## Zr2GeSiO8 (space group P-4m2)
GGA-PBEsol results
length of lattice vector a: 5.917 angstrom
lattice parameter c: 8.390 angstrom
crystal density: 2.324 g cm⁻³
mean distance to the closest neighbouring atom: 1.727 angstrom
shortest Ge–X distance (X in the first shell): 1.738 angstrom
maximum distance from Ge to its first-shell neighbors: 1.738 angstrom

## Ni2AsBi (space group P-6m2, No. 187), +0.75% equibiaxial strain in (0001)
GGA-PBEsol results
volume: 16 Å³/atom